decomposition of adsorbed SiHCl3 to adsorbed SiCl3 and adsorbed H on the silicon-terminated (10-11) face of hexagonal MoSi2 by harmonic transition-state theory on rev-vdW-DF2 (remark: this method missed its lab check on barriers; DFT didn't follow the whole path) => log10(k1/s⁻¹), forward step, T = 200 °C 9.0, log10(k1/s⁻¹), forward step, T = 300 °C 9.5, log10(k1/s⁻¹), forward step, T = 400 °C 9.9, log₁₀(k_−1/s⁻¹), reverse step, per site with θ = 1 for each reacting adsorbate, T = 300 °C 4.0, log10 of the reaction probability per incident gas molecule at 300 °C -3.2
surface formed by adsorbing H atoms on bare amorphous InGaZnO4 at an areal density of 3.4 nm⁻², removal of one surface atom as H2O(g), 1.16 nm² surface cell by RPBE//r2SCAN+rVV10 (remark: not checked against measurements; a rebuilt layer, which a real surface needn't reach; an upper bound; one patch of a glass that a learned potential made) => lowest-energy removal cost among the sites examined, any ligands taken off the surface 1.45 eV
bixbyite In2O3, copper atom occupying an indium lattice site (Cu_In), charge 0, spin 1, on the In site with 6 O at a mean 2.18 Å, about S6 symmetry, nucleus: O with 4 In at 2.14 to 2.21 Å, 4.52 Å from the atom with the most spin, mean of 6 alike by DD-PBE0 on HSE06 geometries => ¹⁷O A_iso -0.55 MHz, anisotropic ¹⁷O hyperfine coupling constant b (A∥ = a + 2b) -0.76 MHz, electric quadrupole interaction constant eQV_zz/h of O-17 1.27 MHz, Voronoi spin population of the atom 0.007 electrons
gas-phase ion-pair formation e⁻ + HfMeCl → HfMe⁺ + Cl⁻ + e⁻ by B2GP-PLYP-D3(BJ)//ωB97X-D3(BJ) (remark: not checked against measurements) => Eth (thermochemical, 0 K) 8.08 eV
AlN(10-10) with full NH2 coverage of the surface Al sites and full H coverage of the surface N sites (one per site), reaction N-AlEt2* + H → N-AlEt* + C2H6 (ligand's removal by a hydrogen atom; following N-H* + AlEt3 → N-AlEt2* + C2H6; the grafted Al is bonded to one N and one NH2 of the surface), 0.93 nm² surface cell by rev-vdW-DF2//r2SCAN+rVV10 (remark: not checked against measurements) => surface reaction barrier from the adsorbed reactant, E_act 0.50 eV, energy of the transition state above the separated reactants 0.29 eV, backward barrier from the adsorbed products 2.04 eV, overall barrier height, largest energy difference between any state and a later, higher one, counting desorption 0.50 eV
pair of neutral Ni and Bi atoms in vacuum, unrestricted formalism, lowest electronic state obtained by scalar-relativistic ωB97M-V (remark: unlike r2SCAN's) => difference between the numbers of majority- and minority-spin electrons at 0.35 Å 5, difference between the numbers of majority- and minority-spin electrons at 2 Å 3
reaction Ru(acac)2* → Ru(CH3C(O)CC(CH3)O)(acac)* + H* on Al-terminated RuAl(100), acac: acetylacetonate by harmonic transition-state theory on r2SCAN+rVV10//rev-vdW-DF2 (remark: the same calculation in rev-vdW-DF2 missed its lab check on barriers; the barrier may be too low, as DFT didn't follow the whole path) => log10(k1/s⁻¹), forward step, T = 200 °C -7.8, log10(k1/s⁻¹), forward step, T = 300 °C -4.1, log10(k1/s⁻¹), forward step, T = 400 °C -1.5, log₁₀(k_−1/s⁻¹), reverse step, per site with θ = 1 for each reacting adsorbate, T = 300 °C -4.1
Mo(NH)(CO)3* → Mo(CO)3* + NH* on the Mo/N-terminated β-Mo2N(001) surface by optB88-vdW//rev-vdW-DF2 (remark: this method puts whole depositions too far uphill) => reaction energy at infinite separation of the adsorbed species 0.12 eV
one Ne atom on free-standing monolayer 1T-HfS2 with one S vacancy in the upper face by transition-state theory on HSE06-D3(BJ) on r2SCAN+rVV10 geometries (remark: not checked against measurements; rough, by a factor of ten or more; no tunnelling) => log10 of the permeation rate per pore in s⁻¹ from the gas at 1 bar and 25 °C -56.0, log10 of the permeation rate per pore in s⁻¹ from the gas at 1 bar and 400 °C -21.4
W (Im-3m), freestanding 0.9 nm thick membrane with (110) surface orientation, made, 4 ML, T = 300 K, I ∥ [001] by PBEsol + non-self-consistent spin-orbit coupling on rescaled r2SCAN geometries (remark: not checked against measurements) => conductance per unit width in the ballistic limit 15.0 G₀/nm, ballistic conductance per unit cross-sectional area 1.30 ×10¹⁵ S/m², (G_bal/A)/(G_bal/A)_bulk 1.46, electrical conductivity normalized to the bulk value for the same constant relaxation time 1.20
gas-phase bond fission of HfF4(PH3) yielding HfF3(PH3) + F by ωB97M-V//ωB97X-D3(BJ) (remark: not checked against measurements) => D_0 7.00 eV
reaction Ti(CH3CH(CH3)O)2(NH2)* → Ti(CH3CH(CH3)O)2* + NH2* on N/Ti-terminated TiN(100) by rev-vdW-DF2 (remark: this method missed its lab check) => forward activation barrier from the adsorbed reactant 1.30 eV
gas-phase dissociative ionization e⁻ + n-C3F7OCF=CF2 → CF3CF2CFOCFCF2⁺ + F + 2 e⁻, parent molecule: perfluoro(propyl vinyl ether) by PBE0-D3(BJ)//ωB97X-D3(BJ) => Eth (thermochemical, 0 K) 12.99 eV
pseudomorphic Pd/c-TaN(100) with a clean substrate surface by r2SCAN+rVV10 (remark: this method missed its lab check on wetting; this method wrongly makes the bulk metal magnetic; includes a change of the substrate itself; a form with a torn or sheared substrate is lower; a soft, vacancy-free slab, unlike the real crystal; the slab's layers can slide, which moves energies by 0.2 eV) => energy per atom to add ML 3, referenced to strain-free bulk metal 0.16 eV
gas-phase reaction SiH3OC(CF3)(CHC(CF3)(O)) → SiH2OC(CF3)(CHC(CF3)(O)) + H by a collision-limit estimate on ωB97M-V//PBE0-D3(BJ) with Lindemann falloff (remark: not checked against measurements) => upper-limit log10 k (k in s⁻¹) at 300 °C with 100 Pa of N2 as bath gas 0.3
Ta2N (P-31m), Ru impurity, rich limits from the elemental reference phases or the onset of spontaneous vacancy formation, neglecting secondary compound phases by DFT (r2SCAN) (remark: not checked against measurements; a lower, disordered structure isn't counted; this route is in doubt) => equilibrium interstitial diffusion activation energy Q in the Ta-rich limit, measured from its lowest-energy site 5.18 eV, equilibrium interstitial diffusion activation energy Q in the N-rich limit, measured from its lowest-energy site 6.72 eV
Si DB with Si_2O backbonding near the HfO2/Si(001) interface, 0.6 Å into the Si from interface 2, the lower (001) face of Si against HfO2, total charge 0, reaction: Si-H + H′2 → Si-H′ + HH′ by RPBE + transition-state theory with a kT/h prefactor (remark: one path at one site in one model; the products have a lower arrangement; the same calculation in HSE06 missed its lab check) => log10 of the ZPE-corrected reverse rate constant in s⁻¹ at 125 °C -0.5, log10 of the ZPE-corrected reverse rate constant in s⁻¹ at 400 °C 5.2
T-phase (P42/nmc) Hf0.5Zr0.5O2 (110) film with 6 layers of metal ions and vacuum on both sides, indices in the a, b, c = 3.6, 3.6, 5.2 Å setting, Hf/Zr alternating plane by plane, after adsorption of 1 HF per side per 26 Å² cell by r2SCAN+rVV10 (remark: not checked against measurements; it may have no barrier to the lower form; sensitive to the arrangement of H; only metastable) => abs. face-to-face vacuum-level offset 0.01 eV, IP − IP_bare (each from the bulk valence band edge and averaged over both faces) -0.04 eV
non-crystalline Al2O3 with 7.2 surface OH groups per square nanometer, reaction O-H* + MoCl5 → O-MoCl4* + HCl at a full inhibitor layer of dichlorodimethylsilane (bound by SiMe2Cl2 + H* → SiC2H6Cl* + HCl; 3.6 per nm²), less one molecule per cell,, A = 1.11 nm², P = 10 Pa by transition-state theory on r2SCAN+rVV10 (remark: not checked against measurements; one patch of a glass that a learned potential made; the slab has a lower form; with estimated vibrations) => log10(net TOF / s⁻¹) at 250 °C, without competing reactions -5.9, log10(net TOF / s⁻¹) at 400 °C, without competing reactions -4.8, log10(net TOF / s⁻¹) at 550 °C, without competing reactions -4.1
quartz (SiO2) (P3221), hydrogen-aluminum pair (H_i–Al_Si), charge -1, spin 1/2, about C1 symmetry, nucleus: Al with 4 O at 1.72 to 1.73 Å, part of the defect, 2.44 Å from the atom with the most spin by r2SCAN on HSE06 geometries (remark: this charge is never the stable one; the isotropic part lacks core polarization) => a_iso(²⁷Al) -6.33 MHz, axial hyperfine coupling constant b of ²⁷Al with A∥ = a + 2b 0.81 MHz
CH3I adsorbed on Co/Si-terminated CoSi2(110) by detailed balance with unit sticking on optB88-vdW//rev-vdW-DF2 (remark: the same calculation in rev-vdW-DF2 missed its lab check on binding energies) => log₁₀ of the desorption rate coefficient in s⁻¹ at 200 °C 6.7, log₁₀ of the desorption rate coefficient in s⁻¹ at 300 °C 8.1, log₁₀ of the desorption rate coefficient in s⁻¹ at 400 °C 9.0
Y-doped polar orthorhombic ZrO2 (Pca2₁) with Y on 6.25% of cation sites and charge-compensating vacancies on 1.56% of O sites, ε = +1% (biaxial), (001) film, Zr30Y2O63 SQS supercell, uniform P reversal, spacer and polar layers trading places by r2SCAN+rVV10 => transition-state volume per cation 34.76 Å³, computed band gap Eg (at the transition state) 4.05 eV
a single Ag adatom at an A step (with a square microfacet) of Ag(111) by transition-state theory on r2SCAN+rVV10 (remark: this method missed its lab check on barriers; the prefactor is assumed, and may be tenfold off) => step-edge exchange rate per path for adatom descent at 25 °C 3.7e+06 s⁻¹, step-edge exchange rate per path for adatom descent at 100 °C 4.8e+07 s⁻¹, step-edge exchange rate per path for adatom descent at 250 °C 9e+08 s⁻¹, step-edge exchange rate per path for adatom descent at 400 °C 4.6e+09 s⁻¹
pair of neutral V and Xe atoms in vacuum, energies in the center-of-mass system, collision at zero impact parameter, lowest state found by scalar-relativistic CCSD(T) (remark: not checked against measurements) => closest-approach distance at 1 eV 2.419 Å, closest-approach distance at 3 eV 2.104 Å, closest-approach distance at 10 eV 1.778 Å, closest-approach distance at 30 eV 1.474 Å, closest-approach distance at 100 eV 1.151 Å, closest-approach distance at 300 eV 0.879 Å
the reaction Cu(acac)2* → Cu(CH3C(O)CHC(CH2)O)(acac)* + H* on Al-terminated θ-CuAl2(001) precovered with 5.5 C2H5 per nm², 1.83 nm² cell, acac: acetylacetonate by rev-vdW-DF2 (remark: this method missed its lab check on clean surfaces' barriers; the surface itself rearranges; the layer rearranges into a higher form than its reference, and a lower one may exist; it binds differently on the clean surface) => ΔETS relative to the clean surface (gas-phase reference for both) 3.83 eV
gas-phase bond fission of Ti(O)H yielding TiO + H by PBE0-D3(BJ)//ωB97X-D3(BJ) (remark: not checked against measurements) => D_0 2.38 eV
N(CH3)2 adsorbed on Al-terminated γ-TiAl(110), surface cell area 1.37 nm² by r2SCAN+rVV10//rev-vdW-DF2 (remark: not checked against measurements; the surface itself rearranges; at best metastable in rev-vdW-DF2; may be far too high, as forms that rebuild the surface were set aside; the slab's lower magnetic state isn't used) => adlayer formation energy per adsorbate at 7.3 nm⁻², from CH4(g), NH3(g) and H2(g) 2.30 eV
amorphous Si3N4, surface groups: 4.3 NH2/nm² + 4.3 NH/nm², reaction [C2H3O2]* + Hf(NEtMe)4 → NEtMe* + [C2H3O2]Hf(NEtMe)3 (Hf(NEtMe)4 = tetrakis(ethylmethylamido)hafnium) at a full inhibitor layer of acetic acid (bound by AcOH + NH2* → C2H3O2* + NH3; 4.3 per nm²), A = 1.16 nm², P = 10 Pa by transition-state theory on ωB97M-V//r2SCAN+rVV10 (remark: not checked against measurements; crowded by its periodic images; from a constrained structure, not a true saddle; its edge-sharing tetrahedra may be unusually reactive; one patch of a glass that a learned potential made; the slab has a lower form; with estimated vibrations) => log10(net TOF / s⁻¹) at 150 °C, without competing reactions -24.1, log10(net TOF / s⁻¹) at 250 °C, without competing reactions -20.8, log10(net TOF / s⁻¹) at 350 °C, without competing reactions -18.5
wurtzite GaN co-doped with Be (16.7% of cation sites) and Si (16.7% of cation sites), zero pressure, one Ga32Be8Si8N48 SQS by DFT (PBEsol) (remark: not checked against measurements) => thickness-mode electromechanical coupling coefficient kt² 1.1 %
amorphous In-Ga oxide (In:Ga = 1:1), O atom (bonded to 1 In and 2 Ga; 1.90 Å from the defect) at an O vacancy holding two H (charge +2; as one H on metal and a hydroxyl; the missing O was bonded to 2 In and 1 Ga; nearest metals Ga at 1.9 Å, In at 2.3 Å, In at 2.3 Å, Ga at 3.6 Å and In at 3.7 Å) by DFT (r2SCAN) (remark: such values missed their lab check; a learned potential made the glass) => C_Q(¹⁷O) 4.79 MHz, quadrupole asymmetry parameter η 0.35
reaction Mo(CH2CHCH2)Cp(CO)2* → Mo(cyclo[CCHCHCHCH])(CH2CHCH2)(CO)2* + H* on Mo(110) by optB88-vdW//rev-vdW-DF2 (remark: the same calculation in rev-vdW-DF2 missed its lab check; it probably has a faster way to split) => forward activation barrier from the adsorbed reactant 1.05 eV, transition-state energy relative to the gas-phase reactant -3.81 eV
amorphous oxide with a metal composition of In:Ga:Zn = 10:1:1, O atom (bonded to 3 In; 2.55 Å from the defect) at an O vacancy (charge +2; the missing O was bonded to 3 In; nearest metals In at 2.3 Å, In at 2.3 Å, In at 2.5 Å, In at 3.1 Å and In at 3.2 Å) by DFT (r2SCAN) (remark: not checked against measurements; a learned potential made the glass; without the cell's charged background, about 0.2 eV higher per unit of positive charge; with the core hole its sign may differ) => initial-state O 1s core-level binding energy shift relative to the O average in the defect-free film 0.39 eV, O 1s binding energy shift in the initial-state approximation, relative to the same atom without the defect 0.29 eV